1. 4H polytype of SiC (P6₃mc) with titanium substituted for 2.78% of its carbon atoms (1.3×10²¹ dopants per cm³), periodic array of neutral dopants, site beside 4 Si (quasi-cubic), at the undoped r2SCAN lattice, site symmetry m, no spin-orbit coupling: TASK on r²SCAN geometries (remark: not checked against measurements) calculated undoped host band gap 2.955 eV, calculated bandgap from the top of the filled bands to the bottom of the empty bands in the doped cell, on the sampled k-mesh 0.886 eV
2. ZnO (hexagonal, P63mc) with 6.25% Tl occupancy on the Zn site (2.6×10²¹ cm⁻³), periodic array of neutral dopants, at the undoped r2SCAN lattice, no spin-orbit coupling: HSE06 on r²SCAN geometries (remark: not checked against measurements) calculated undoped host band gap 2.514 eV
3. 4H polytype of SiC (P6₃mc) with magnesium substituted for 2.78% of its silicon atoms (1.3×10²¹ dopants per cm³), periodic array of neutral dopants, site beside 4 C (quasi-cubic), at the undoped r2SCAN lattice, site symmetry 3m, no spin-orbit coupling: LAK on r²SCAN geometries (remark: not checked against measurements) calculated undoped host band gap 3.008 eV
4. bulk GaSb (F-43m) in which 1.56% of the gallium sites are occupied by silicon (impurity density 2.7×10²⁰ cm⁻³), periodic array of neutral dopants, at the undoped r2SCAN+rVV10 lattice, no spin-orbit coupling: LAK on r²SCAN geometries (remark: not checked against measurements) calculated undoped host band gap 0.761 eV